Simulation summary

formula & system & theory & remark & result \\
\hline
amorphous In-Ga-Zn oxide (In:Ga:Zn = 1:4:1) & Ga atom (neighbours O at 1.82, 1.87 and 1.94 Å; H at 1.57 Å; nearest metal Ga at 3.14 Å; 1.57 Å from the defect) at an O vacancy holding two H (charge +2; as one H on metal and a hydroxyl; the missing O was bonded to 2 Ga and 1 Zn; nearest metals Ga at 1.9 Å, Ga at 2.2 Å, Zn at 2.6 Å, Ga at 3.0 Å and Ga at 3.6 Å) & r²SCAN & such values missed their lab check; a learned potential made the glass; the sign means little, as η is near 1 & C_Q (e²qQ/h) of ⁷¹Ga -23.1 MHz; EFG asymmetry parameter η 0.90 \\
amorphous Ga-Zn oxide (Ga:Zn = 1:2) & Ga atom (bonded to 5 O at 1.87 to 2.15 Å), defect-free, quenched sample 5 & r²SCAN with semicore states & such values missed their lab check; a learned potential made the glass & C_Q (e²qQ/h) of ⁷¹Ga 16.1 MHz \\